We ran DFT-HSE06 on ordered Mg0.5Hg0.5Te (Pmn21) (+1.5% uniaxial strain along [010]) and found that its electron effective mass is 0.11 m₀.